Calculated properties

According to a mean-field microkinetic model on RPBE//rev-vdW-DF2 (worse than guessing on published processes), thermal ALD of Ru on Ru(0001) from Ru(chd)(CO)3, then CH3OH (doses: 10 Pa for 2 s then 100 Pa for 10 s, with 5 s purges, chd: 1,3-cyclohexadiene) (remark: this model missed its lab check; the model has no sink for the precursor's carbon, so any that stays limits growth; unlimited, CVD-like growth from an endless supply of gas) has a net GPC (Ru, 100 °C) of 0.80 atoms/nm², a net GPC (Ru, 200 °C) of 150 atoms/nm² and a net GPC (Ru, 300 °C) of 2900 atoms/nm².